{"formula": "V2AsSe", "sg": "P-6m2", "xc": "DFT-r2SCAN", "shear modulus [GPa]": 62, "Young's modulus [GPa]": 152}
{"formula": "As1 Co4 Mn2 Si1", "sg": "P4/mmm", "xc": "DFT-r2SCAN", "shear modulus [GPa]": 107, "Young's modulus [GPa]": 275}
{"formula": "S1 Si1 Te1", "sg": "I212121", "xc": "r2SCAN+rVV10", "shear modulus [GPa]": 18, "Young's modulus [GPa]": 44}
{"formula": "C3 Mo1 N3 Ti4 V1", "sg": "P63mc", "xc": "DFT-r2SCAN", "shear modulus [GPa]": 210, "Young's modulus [GPa]": 512}
{"formula": "Ba1 Mo2 O4", "sg": "P21212", "xc": "r2SCAN+U", "shear modulus [GPa]": 34, "Young's modulus [GPa]": 91}
{"formula": "Mo1 O4 Pb1", "sg": "P-1", "xc": "DFT-r2SCAN", "shear modulus [GPa]": 17, "Young's modulus [GPa]": 47, "lab value": "Mo1 O4 Pb1 (I41/a): shear modulus = 24 GPa, Young's modulus = 66 GPa"}
{"formula": "Be2 C2 W1", "sg": "P63/mmc", "xc": "DFT-r2SCAN", "shear modulus [GPa]": 267, "Young's modulus [GPa]": 614}
{"formula": "Al8 Mn4 Nb1", "sg": "I4/mmm", "xc": "DFT-PBEsol", "shear modulus [GPa]": 98, "Young's modulus [GPa]": 243}
{"formula": "CeReRuB6", "sg": "Imm2", "xc": "DFT-r2SCAN", "shear modulus [GPa]": 153.6, "Young's modulus [GPa]": 386}
{"formula": "Mn8 Sc1 Ti3", "sg": "R3m", "xc": "DFT-PBEsol", "shear modulus [GPa]": 55, "Young's modulus [GPa]": 153}
{"formula": "La4 O9 Ti2", "sg": "P2/c", "xc": "r2SCAN+U", "shear modulus [GPa]": 55, "Young's modulus [GPa]": 143}
{"formula": "cation-ordered rock-salt Li3NbO4", "xc": "DFT-r2SCAN", "shear modulus [GPa]": 65, "Young's modulus [GPa]": 161}